First-principles data

Q: What does r2SCAN+rVV10 give for an inhibitor layer of butanethiol (bound by BuSH + OH* → C4H9S* + H2O) on amorphous InGaZnO4 with 6.9 OH per nm² (1.16 nm² cell, 0.9 molecules per nm²) (remark: one patch of a glass that a learned potential made; the slab has a lower form)?
A: The mean length of the S-Ga bonds to the surface is 2.23 Å, the mean Bader charge of a molecule's largest adsorbed fragment is -0.48 e and the change in the cell's dipole moment from the uninhibited surface (positive if its positive end points outward) is 0.01 e Å.